the Bethe-Salpeter equation (on r2SCAN's bands) run on GeTe2Se2S6O18F6 (space group P-1, No. 2) finished: S1 exciton binding energy (BSE) = 1.346 eV, energy separation from S1 to the first bright excitonic state = 0.000 meV, energy spacing from the lowest singlet exciton (S1) to the first nondark one = 0.000 meV, total oscillator strength of the lowest bright exciton = 0.24 per nm³, f_osc (first bright exciton, optimal polarization) = 0.7 per nm³, energy of the lowest singlet exciton relative to the lowest triplet = 1541.5 meV
Boltzmann equation in r2SCAN+U run on vanadium(III) oxyfluoride (VOF) (space group P21/m, No. 11), temperature: 300 (remark: without scattering by spins) finished: r2SCAN+U BTE lattice thermal conductivity κ_lat at 300 K, averaged over x, y and z = 15.99 W m⁻¹ K⁻¹, lattice thermal conductivity along the least conductive direction at 300 K (r2SCAN+U) = 9.40 W m⁻¹ K⁻¹, maximum-to-minimum directional phonon thermal conductivity ratio at 300 K from r²SCAN+U = 3.1
r2SCAN+rVV10 run on ordered Cd0.8Zn0.2Te (space group R3m, No. 160) finished: bulk modulus B0 = 44 GPa
HSE06 run on PF3 (space group Pna21) finished: calculated VBM–CBM gap = 7.0 eV
r2SCAN run on indium(II) sulfide (InS) (space group C2/m, No. 12) finished: net spin moment = 0.0 Bohr magnetons per atom
r2SCAN+rVV10 run on cadmium diarsenide (CdAs2) (space group P43212, No. 96) finished: formation enthalpy = 0.0 eV atom⁻¹ [experiment: CdAs2 (tetragonal, I4122): formation enthalpy -17.5 kJ/mol (298 K)]
Boltzmann equation in r2SCAN+rVV10 run on Tl2GeTe3 (space group P21/c, No. 14), temperature: 300 finished: isotropic average of the lattice thermal conductivity tensor at 300 K (Boltzmann transport, r2SCAN meta-GGA) = 0.25 W m⁻¹ K⁻¹, lattice contribution to the thermal conductivity along the least conducting axis at 300 K, calculated by solving the BTE with the r²SCAN functional = 0.23 W m⁻¹ K⁻¹, r2SCAN Boltzmann-transport lattice thermal conductivity anisotropy (highest/lowest direction) at 300 K = 1.21, r2SCAN Boltzmann-equation mean phonon linewidth relative to frequency at 300 K = 6.27 %, proportion of κL due to wave-like phonon tunnelling at 300 K (Boltzmann equation, r2SCAN) = 42.57 % [experiment: Tl2GeTe3 (Tl2SnTe3 type, Pnma): thermal conductivity 0.29 W/(m K) (298 K, lattice part)]
r2SCAN run on Ti3NbB3O13 (space group R3), (10-10) surface finished: specific surface energy = 0.9 J/m2
r2SCAN run on HgMg4SiB4 (space group P-6m2, No. 187) finished: mass per unit volume = 4.58 g/cm3, energy relative to the most stable decomposition products = 103 meV/atom, E_coh per atom = 3.76 eV atom⁻¹, Fermi-level density of states = 0.27 per eV per atom
r2SCAN run on cubic perovskite barium bismuth oxide finished: spectral width of the transparent region above the lowest plasmon frequency = 0.93 eV, width of the spectral range with hyperbolic behavior = 0.00 eV, chroma in the L*a*b* color space = 27, L* = 25, a* = -5, color coordinate b* = -26
r2SCAN, with PBEsol's ε∞ run on Sm6TaO12 (space group R-3) finished: highest optical phonon frequency for q → 0 including the nonanalytic term = 743 cm^-1, maximum principal refractive index n_max = 3.05
r2SCAN run on dimagnesium plumbide (Mg2Pb) (space group P42/mnm, No. 136), (100) facet (remark: perhaps lowered by a distortion) finished: specific surface energy = 0.3 J/m2
r2SCAN+U run on BaCuO4 (space group P-1, No. 2), (001) facet finished: ionisation energy = 4.7 eV
r2SCAN run on zinc-blende ZnS (space group F-43m), temperature: 300 finished: LTC in the direction of easiest heat flow at 300 K from the phonon Boltzmann equation at the r2SCAN level = 35.91 W m⁻¹ K⁻¹, isotropic average of the lattice thermal conductivity tensor at 300 K without isotopic disorder (phonon Boltzmann equation, r2SCAN meta-GGA) = 40.37 W m⁻¹ K⁻¹, four-phonon scattering fraction for heat-carrying modes at 300 K from the Boltzmann transport equation with r2SCAN = 18.7 %, Λ at κ_cum/κL = 0.5 (r2SCAN phonon BTE, 300 K) = 288.2 nm, phononic thermal conductivity κph parallel to the crystallographic a axis at 300 K from the BTE at the r2SCAN level = 35.91 W m⁻¹ K⁻¹, κ_lat,b (300 K, BTE, r2SCAN) = 35.91 W m⁻¹ K⁻¹ [experiment: thermal conductivity 0.27 W/(cm K) (cubic, 300 K)]
HSE06 run on OsAs4 (space group P21/c), carriers: electrons finished: minimum vertical separation between the two lowest conduction bands near the CBM (HSE06, up to 5 eV) = 1.07 eV
r2SCAN run on SiBCP (space group R3m, No. 160), (01-18) facet (remark: may be polar) finished: specific surface energy = 2.2 J/m2